{"formula": "perovskite BaTiO3:Sr,Zr (1 Sr_Ba + 1 Zr_Ti per 8 f.u.)", "case": "single stress-free SQS cell, R3m", "xc": "DD-PBE0 on r²SCAN+rVV10 geometries", "remark": "not checked against measurements", "computed bandgap [eV]": 4.03}